Computed values

According to SevenNet-l3i5 (machine-learned potential), NbW₃Mo₆ in P2₁/m, #11 has a polycrystalline shear modulus in the Voigt-Reuss-Hill approximation of 52.29 GPa, a VRH-averaged elastic modulus E of 147.0 GPa, a VRH Poisson's ratio of 0.406, a v_L (polycrystal) of 5.129 km/s, a shear sound speed (polycrystalline) of 2.043 km/s and a Debye temperature from elastic wave velocities of 272.5 K.
At the SevenNet-0 (machine-learned potential) level, TiCo₃Ni₅ in Imm2, #44 shows a polycrystalline shear modulus in the Voigt-Reuss-Hill approximation of 66.99 GPa, a VRH-averaged elastic modulus E of 178.5 GPa, a highest zone-center phonon frequency of the computed cell of 264.7 cm^-1, a TiNi₈–TiCo₈ mixing energy (I4/mmm endmembers as reference) of 28.58 meV atom⁻¹, a VRH Poisson's ratio of 0.332 and a v_L (polycrystal) of 5.565 km/s.
According to PET-MAD-S 1.6 (machine-learned potential), Au₅AgZn₄ in P4/mmm, #123 has a polycrystalline shear modulus in the Voigt-Reuss-Hill approximation of 16.50 GPa, a VRH-averaged elastic modulus E of 47.00 GPa, an elastic constant C11 of 108.4 GPa, an elastic constant C12 of 100.0 GPa, an elastic constant C13 of 102.3 GPa and an elastic constant C33 of 107.8 GPa.
According to EAM (force field), TaWMo2 in Immm has a polycrystalline shear modulus in the Voigt-Reuss-Hill approximation of 114.9 GPa, a VRH-averaged elastic modulus E of 300.2 GPa, a VRH Poisson's ratio of 0.306, a v_L (polycrystal) of 5.378 km/s, a shear sound speed (polycrystalline) of 2.841 km/s and a Debye temperature from elastic wave velocities of 373.4 K.
At the PET-OMAD-S (machine-learned potential) level, Ir₂BiAsS₂ in P2₁, #4 shows a polycrystalline shear modulus in the Voigt-Reuss-Hill approximation of 86.02 GPa, a VRH-averaged elastic modulus E of 217.6 GPa, a highest zone-center phonon frequency of the computed cell of 379.3 cm^-1, an IrBiS–IrAsS mixing energy (P213 endmembers as reference) of 53.59 meV atom⁻¹, a VRH Poisson's ratio of 0.265 and a v_L (polycrystal) of 4.852 km/s.
According to MACE-MPA-0 (machine-learned potential), CsNaPH in P3m1, #156 has a polycrystalline shear modulus in the Voigt-Reuss-Hill approximation of 10.13 GPa, a VRH-averaged elastic modulus E of 25.02 GPa, an elastic constant C11 of 41.65 GPa, an elastic constant C12 of 13.74 GPa, an elastic constant C13 of 7.80 GPa and an elastic constant C33 of 16.47 GPa.
At the PET-OMAD-S (machine-learned potential) level, CaMg5La2 in I4/mmm shows a polycrystalline shear modulus in the Voigt-Reuss-Hill approximation of 15.53 GPa, a VRH-averaged elastic modulus E of 40.13 GPa, an elastic constant C11 of 51.53 GPa, an elastic constant C12 of 14.23 GPa, an elastic constant C13 of 29.19 GPa and an elastic constant C33 of 41.32 GPa.
At the PET-OMAD-S (machine-learned potential) level, TiV₃ in Cmcm, #63 shows a polycrystalline shear modulus in the Voigt-Reuss-Hill approximation of 31.35 GPa, a VRH-averaged elastic modulus E of 87.75 GPa, a VRH Poisson's ratio of 0.399, a v_L (polycrystal) of 5.558 km/s, a shear sound speed (polycrystalline) of 2.276 km/s and a Debye temperature from elastic wave velocities of 320.0 K.
According to MACE-MPA-0 (machine-learned potential), Mg₂RuIn in P6₃/mmc, #194 has a polycrystalline shear modulus in the Voigt-Reuss-Hill approximation of 26.29 GPa, a VRH-averaged elastic modulus E of 70.27 GPa, an elastic constant C11 of 130.7 GPa, an elastic constant C12 of 98.48 GPa, an elastic constant C13 of 21.34 GPa and an elastic constant C33 of 119.8 GPa.
At the PET-OMat-S+D3(BJ) (machine-learned potential) level, Ga4Ge4Te3S in Pm shows a polycrystalline shear modulus in the Voigt-Reuss-Hill approximation of 20.86 GPa, a VRH-averaged elastic modulus E of 51.59 GPa, a highest zone-center phonon frequency of the computed cell of 292.2 cm^-1, a GaGeTe–GaGeS mixing energy (R-3m endmembers as reference) of 8.286 meV atom⁻¹ and a VRH Poisson's ratio of 0.237.
At the PET-OMat-S (machine-learned potential) level, Pd₂Cu₃Ga₈ in Cmmm, #65 (remark: doubtful: it relaxed to a cell whose proportions differ from the given one's by over 8%) shows a polycrystalline shear modulus in the Voigt-Reuss-Hill approximation of 12.49 GPa, a VRH-averaged elastic modulus E of 35.67 GPa, a VRH Poisson's ratio of 0.428, a v_L (polycrystal) of 3.650 km/s, a shear sound speed (polycrystalline) of 1.296 km/s and a Debye temperature from elastic wave velocities of 172.2 K.
According to PET-OMat-S (machine-learned potential), Ni₄SnGeS₈ in F-43m, #216 has a polycrystalline shear modulus in the Voigt-Reuss-Hill approximation of 10.22 GPa, a VRH-averaged elastic modulus E of 29.40 GPa, a highest zone-center phonon frequency of the computed cell of 323.0 cm^-1, a Ni₂GeS₄–Ni₂SnS₄ mixing energy (Fd-3m endmembers as reference) of 5.413 meV atom⁻¹ and a VRH Poisson's ratio of 0.439.
At the PET-OMAD-S (machine-learned potential) level, RbNbCl₆ in R-3, #148 shows a polycrystalline shear modulus in the Voigt-Reuss-Hill approximation of 4.49 GPa, a VRH-averaged elastic modulus E of 11.51 GPa, an elastic constant C11 of 12.20 GPa, an elastic constant C12 of 5.27 GPa, an elastic constant C13 of 5.96 GPa and an elastic constant C33 of 24.73 GPa.
At the MACE-MPA-0+D3(BJ) (machine-learned potential) level, Hg₂SnGeP₄ in I-4, #82 shows a polycrystalline shear modulus in the Voigt-Reuss-Hill approximation of 22.28 GPa, a VRH-averaged elastic modulus E of 60.94 GPa, an elastic constant C11 of 97.94 GPa, an elastic constant C12 of 68.62 GPa, an elastic constant C13 of 65.69 GPa and an elastic constant C33 of 95.38 GPa.
According to vdW-DF2, AsP₃ in P-1, #2 has a polycrystalline shear modulus in the Voigt-Reuss-Hill approximation of 14.05 GPa, a VRH-averaged elastic modulus E of 35.62 GPa, a ΔH_mix from the Cmce end members P and As of 20.96 meV atom⁻¹ and a VRH Poisson's ratio of 0.268.
At the r2SCAN level, BaAl₂Se₄ in Cccm, #66 shows a polycrystalline shear modulus in the Voigt-Reuss-Hill approximation of 18.11 GPa, a VRH-averaged elastic modulus E of 45.45 GPa, a VRH Poisson's ratio of 0.255, a v_L (polycrystal) of 3.656 km/s, a shear sound speed (polycrystalline) of 2.098 km/s and a Debye temperature from elastic wave velocities of 225.2 K.
At the PET-OMAD-S (machine-learned potential) level, ZrTe in P-6m2, #187 shows a polycrystalline shear modulus in the Voigt-Reuss-Hill approximation of 64.27 GPa, a VRH-averaged elastic modulus E of 158.7 GPa, an elastic constant C11 of 144.3 GPa, an elastic constant C12 of 52.17 GPa, an elastic constant C13 of 81.11 GPa and an elastic constant C33 of 210.5 GPa.
At the MACE-MPA-0+D3(BJ) (machine-learned potential) level, Ag₂CdP₂S₆ in C2/c, #15 shows a polycrystalline shear modulus in the Voigt-Reuss-Hill approximation of 15.39 GPa, a VRH-averaged elastic modulus E of 41.27 GPa and a VRH Poisson's ratio of 0.341.
At the PET-OMAD-S (machine-learned potential) level, Ag₂CdSiSe₂Te₂ in C2, #5 shows a polycrystalline shear modulus in the Voigt-Reuss-Hill approximation of 14.85 GPa, a VRH-averaged elastic modulus E of 40.31 GPa and a VRH Poisson's ratio of 0.358.
At the MACE-MPA-0 (machine-learned potential) level, PdTl₂Cl₆ in Fm-3m, #225 shows a polycrystalline shear modulus in the Voigt-Reuss-Hill approximation of 6.10 GPa, a VRH-averaged elastic modulus E of 16.08 GPa, an elastic constant C11 of 21.57 GPa, an elastic constant C12 of 11.35 GPa, an elastic constant C44 of 6.86 GPa and a VRH Poisson's ratio of 0.318.
At the PBEsol level, InSbSe₂ in R-3m, #166 shows a polycrystalline shear modulus in the Voigt-Reuss-Hill approximation of 22.50 GPa, a VRH-averaged elastic modulus E of 58.12 GPa, an elastic constant C11 of 81.12 GPa, an elastic constant C12 of 26.68 GPa, an elastic constant C13 of 38.55 GPa and an elastic constant C33 of 52.90 GPa.
At the PBEsol level, LaLu₇Si₈O₂₈ in P1, #1 shows a polycrystalline shear modulus in the Voigt-Reuss-Hill approximation of 69.65 GPa, a VRH-averaged elastic modulus E of 182.3 GPa, a highest zone-center phonon frequency of the computed cell of 1039 cm^-1, a Lu₂Si₂O₇–La₂Si₂O₇ mixing energy (P43212 endmembers as reference) of 9.892 meV atom⁻¹, a VRH Poisson's ratio of 0.309 and a v_L (polycrystal) of 6.243 km/s.
According to PET-MAD-S 1.6 (machine-learned potential), BaSrCa₂Sn₂ in Pmn2₁, #31 has a polycrystalline shear modulus in the Voigt-Reuss-Hill approximation of 17.96 GPa, a VRH-averaged elastic modulus E of 45.01 GPa, a highest zone-center phonon frequency of the computed cell of 180.2 cm^-1, a BaCaSn–SrCaSn mixing energy (Pnma endmembers as reference) of 3.776 meV atom⁻¹, a VRH Poisson's ratio of 0.253 and a v_L (polycrystal) of 3.636 km/s.
According to EAM (force field), TiCoAgAl in P4mm (remark: doubtful: it relaxed to a cell whose proportions differ from the given one's by over 8%) has a polycrystalline shear modulus in the Voigt-Reuss-Hill approximation of 37.23 GPa, a VRH-averaged elastic modulus E of 100.2 GPa, an elastic constant C11 of 181.8 GPa, an elastic constant C12 of 62.21 GPa, an elastic constant C13 of 92.27 GPa and an elastic constant C33 of 122.7 GPa.
According to PET-OMAD-S (machine-learned potential), Mg₅HfAg₄ in P4/mmm, #123 has a polycrystalline shear modulus in the Voigt-Reuss-Hill approximation of 29.42 GPa, a VRH-averaged elastic modulus E of 77.25 GPa, an elastic constant C11 of 94.59 GPa, an elastic constant C12 of 51.73 GPa, an elastic constant C13 of 62.43 GPa and an elastic constant C33 of 78.16 GPa.
According to MACE-MPA-0 (machine-learned potential), Y3Rh2Ag in P4/mmm has a polycrystalline shear modulus in the Voigt-Reuss-Hill approximation of 30.79 GPa, a VRH-averaged elastic modulus E of 81.94 GPa, an elastic constant C11 of 127.2 GPa, an elastic constant C12 of 64.10 GPa, an elastic constant C13 of 58.42 GPa and an elastic constant C33 of 112.7 GPa.
According to PET-OMat-S (machine-learned potential), Sc5IrPt4 in P4/mmm (remark: doubtful: the cell is unstable against strain in DFT) has a polycrystalline shear modulus in the Voigt-Reuss-Hill approximation of 40.52 GPa, a VRH-averaged elastic modulus E of 110.7 GPa, an elastic constant C11 of 165.8 GPa, an elastic constant C12 of 122.2 GPa, an elastic constant C13 of 122.6 GPa and an elastic constant C33 of 175.0 GPa.
According to PET-OMat-S (machine-learned potential), Cu₃Ag₄AuAl in Cm, #8 has a polycrystalline shear modulus in the Voigt-Reuss-Hill approximation of 25.42 GPa, a VRH-averaged elastic modulus E of 70.70 GPa, a highest zone-center phonon frequency of the computed cell of 227.1 cm^-1, an Ag₄Au₄Al–Cu₄Ag₄Al mixing energy (Cm endmembers as reference) of -4.182 meV atom⁻¹, a VRH Poisson's ratio of 0.390 and a v_L (polycrystal) of 3.749 km/s.
According to r²SCAN+D3(BJ), Bi2TeSe2 in Cm has a polycrystalline shear modulus in the Voigt-Reuss-Hill approximation of 16.14 GPa, a VRH-averaged elastic modulus E of 41.14 GPa, a Bi₂Te₃–Bi₂Se₃ mixing energy (R3m endmembers as reference) of -3.281 meV atom⁻¹ and a VRH Poisson's ratio of 0.275.
According to MACE-MPA-0 (machine-learned potential), Ca2Pd3RhGe2P2 in C2 has a polycrystalline shear modulus in the Voigt-Reuss-Hill approximation of 32.06 GPa, a VRH-averaged elastic modulus E of 85.81 GPa, a highest zone-center phonon frequency of the computed cell of 259.7 cm^-1, a CaRh₂GeP–CaPd₂GeP mixing energy (I4mm endmembers as reference) of 19.66 meV atom⁻¹, a VRH Poisson's ratio of 0.338 and a v_L (polycrystal) of 4.448 km/s.
According to PET-OMat-S (machine-learned potential), In₅Ga₃NAs₇ in R3, #146 has a polycrystalline shear modulus in the Voigt-Reuss-Hill approximation of 23.60 GPa, a VRH-averaged elastic modulus E of 61.31 GPa, an elastic constant C11 of 90.08 GPa, an elastic constant C12 of 41.89 GPa, an elastic constant C13 of 32.37 GPa and an elastic constant C33 of 70.39 GPa.
At the MACE-MPA-0 (machine-learned potential) level, RuCoNiAl in I-4m2, #119 shows a polycrystalline shear modulus in the Voigt-Reuss-Hill approximation of 57.94 GPa, a VRH-averaged elastic modulus E of 157.8 GPa, an elastic constant C11 of 233.5 GPa, an elastic constant C12 of 185.4 GPa, an elastic constant C13 of 162.9 GPa and an elastic constant C33 of 223.5 GPa.